Calculated properties

compound, space group, system, method, ⟨d(O–O)⟩ over 2 O neighbors of the defect O [angstrom]
monoclinic ZrO2, P21/c, "interstitial O, charge +2, C1 symmetry", RPBE at r2SCAN's lattice, 1.497